DFT results

LAK ΔSCF on r²SCAN geometries gives an O atom (of a hydroxyl; neighbours Zn at 2.02 Å (which has 4 O), In at 2.23 Å (6 O), In at 2.50 Å (6 O); H at 0.993 Å; 0.99 Å from the defect) at interstitial H (charge +1; as a hydroxyl; nearest metals Zn at 2.1 Å, Zn at 2.4 Å, In at 2.6 Å, In at 2.7 Å and Zn at 2.7 Å) in amorphous InZnO_x (In/Zn = 1/3) (remark: a learned potential made the glass; includes a lasting rearrangement of the glass; without the cell's charged background, about 0.2 eV higher per unit of positive charge) a core-level O 1s binding-energy shift (relative to its element's mean in the defect-free film) of 1.17 eV. ωB97M-V/SMD//B3LYP-D4 predicts that the aqueous cleavage of the Si-O bond of Si(OH)3-OH by HF with acetic acid (associative mechanism, 3 additional explicit waters, preformed etchant complex at 1 mol/L) (remark: this method missed its lab check) has a Gibbs energy of the reactant complex relative to the separated reactants (25 °C) of 20.9 kJ/mol, a Gibbs energy of the first transition state relative to the separated reactants (Si-F forms, 25 °C) of 48.8 kJ/mol, a Gibbs energy of the first intermediate relative to the separated reactants (adduct, 25 °C) of 33.1 kJ/mol, a Gibbs energy of the second intermediate relative to the separated reactants (adduct, 25 °C) of 15.3 kJ/mol, a Gibbs energy of the third intermediate relative to the separated reactants (adduct, 25 °C) of 15.2 kJ/mol and a Gibbs energy of the third transition state relative to the separated reactants (Si-O breaks, 25 °C) of 19.1 kJ/mol. r²SCAN + Boltzmann transport with a constant relaxation time gives YMo6Se8 in R-3 (r2SCAN structure) (remark: this method missed its lab check on Hall coefficients for a constant mean free path; the mean Hall coefficient's sign depends on the scattering that is assumed; so anisotropic that a polycrystal's value can lie far from the mean) an ordinary weak-field Hall coefficient at 295 K (negative if electron-like) (field along a) of 13.2 ×10⁻¹⁰ m³/C, an ordinary weak-field Hall coefficient at 295 K (negative if electron-like) (field along c) of -13.2 ×10⁻¹⁰ m³/C and an ordinary weak-field Hall coefficient at 295 K (negative if electron-like) (averaged over directions) of 4.40 ×10⁻¹⁰ m³/C. transition-state theory on r²SCAN+rVV10 gives the reaction C4H12NOSi* + H* → C4H13NOSi at a full inhibitor layer of bis(dimethylamino)dimethylsilane (bound by SiMe2(NMe2)2 + H* → SiC4H12N* + C2H7N; 3.1 per nm²) on amorphous Ta2O5 with 4.7 OH per nm² (1.27 nm² cell) (remark: this method missed its lab check on layers' densities and losses; one patch of a glass that a learned potential made; the loss may only thin the layer; the slab has a lower form) a log10 of the net rate per site in s⁻¹, ignoring competing reactions (150 °C) of -4.2, a log10 of the net rate per site in s⁻¹, ignoring competing reactions (250 °C) of 0.6, a log10 of the net rate per site in s⁻¹, ignoring competing reactions (350 °C) of 3.7 and a log10 of the net rate per site in s⁻¹, ignoring competing reactions (450 °C) of 6.0. HSE06 predicts that hafnium-site nickel (Ni(Hf)) in baddeleyite-type HfO2 (total spin moment of 1 μB in the -1 charge state and 2 μB in the -2 charge state) (remark: the spin is unsure; the host also self-traps holes; such barriers missed their lab check, and real ones can be far lower) has a Marcus capture barrier (hole capture at charge -2) of 0.02 eV. r²SCAN-D4//ωB97X-D3(BJ) gives the gas-phase dissociative ionization e⁻ + Ir(thd) → Ir⁺ + thd + 2 e⁻ (thd: 2,2,6,6-tetramethyl-3,5-heptanedionato) (remark: not checked against measurements; includes a large, rough spin-orbit shift; a ground state's spin is unsure) a thermochemical threshold energy at 0 K of 12.37 eV. PBEsol gives the B step (close-packed, with a triangular microfacet) on the (111) surface of Cu in Fm-3m (unreconstructed, one layer high, from the vicinal (331) surface with terraces 5.1 Å wide) (remark: such dipoles came out smaller than the few measured ones) a step dipole moment per period (positive if it lowers the work function) of 0.139 D. PBEsol gives rutile TiO2 with 1 Sr for Ti and 2 F for O in 16 formula units (lowest arrangement found, stress-free, space group P1, the ideal rutile cell's axes a ≤ b) (remark: the same calculation in PBEsol on the r2SCAN+rVV10 structure missed its lab check; the rutile cell can't hold a distortion that may lower it) an optical permittivity along a of 6.37, an optical permittivity along b of 6.29 and an optical permittivity along c of 7.47. HSE06 on r²SCAN geometries gives an O atom (bonded to 2 In and 2 Zn; 2.57 Å from the defect) at an O vacancy holding one H (charge +1; as H on metal; the missing O was bonded to 1 In and 2 Zn; nearest metals Zn at 1.9 Å, In at 2.0 Å, Zn at 2.0 Å, In at 3.2 Å and Zn at 3.3 Å) in amorphous InZnO_x (In/Zn = 1/2) (remark: such values missed their lab check; a learned potential made the glass) a quadrupole coupling C_Q of ¹⁷O of 2.19 MHz. harmonic free energies on rev-vdW-DF2 predicts that an adlayer of atomic Zn on Ni(111) (0.85 nm² cell) (remark: not checked against measurements; rough, and ignores reactions; a lower bound, as no denser layer was counted) has an equilibrium coverage (200 °C, under 10 Pa of Zn) of 18.9 per nm² and an equilibrium coverage (300 °C, under 10 Pa of Zn) of 18.9 per nm². harmonic transition-state theory on r²SCAN+rVV10//rev-vdW-DF2 gives the reaction Ru(C6H6)(chd)* → Ru(C6H6)* + chd* on Ru/Si-terminated CsCl-type RuSi(110) (chd: 1,3-cyclohexadiene) (remark: the same calculation in rev-vdW-DF2 missed its lab check on barriers; only an estimate, as no saddle converged) a log10 of the forward rate constant in s⁻¹ (200 °C) of -20.2, a log10 of the forward rate constant in s⁻¹ (300 °C) of -14.2, a log10 of the forward rate constant in s⁻¹ (400 °C) of -10.0, a log10 of the backward rate constant in s⁻¹ (300 °C, per site at unit coverages) of -33.3 and a log10 of the reaction probability per collision from the gas (300 °C) of -23.4. LAK on r²SCAN geometries gives an O atom (bonded to 1 In, 1 Ga and 1 Zn; 2.16 Å from the defect) at interstitial H (charge +1; as a hydroxyl; nearest metals Ga at 2.4 Å, Zn at 2.5 Å, Zn at 2.7 Å, Zn at 2.7 Å and Zn at 3.2 Å) in low-density amorphous InGaZnO4 (4.75 g/cm³) (remark: such values missed their lab check; a learned potential made the glass; the sign means little, as η is near 1) a quadrupole coupling C_Q of ¹⁷O of -2.75 MHz.